Compound & Symmetry & Functional & Volume [Å^3/atom] \\
\hline
FeIn(AsO4)2 & I-4m2 & r2SCAN+U & 11.4 \\
BaCu5P3 & Cmcm & r²SCAN & 15.6 \\
W7Cr6 & R-3m & r²SCAN & 13.9 \\
Ni5Zn2Si & I4/mmm & r²SCAN & 11.0 \\
LaNiPdAs2 & P4/nmm & r²SCAN & 18.2 \\
AgAuGa & P-6m2 & r²SCAN & 17.2 \\
La2AuZn3Ge4 & P-4m2 & r²SCAN & 20.1 \\
Na2Ni2NpSe4 & P-1 & r²SCAN & 22.1 \\
MgPd14Sn & P4/mmm & r²SCAN & 15.2 \\
CsPa2Br8 & P-1 & r2SCAN+rVV10 & 39.8 \\
Hf2RhCu3 & P4mm & r²SCAN & 15.2 \\
Ag3Sn2GeTe6 & C2/m & r2SCAN+rVV10 & 26.4 \\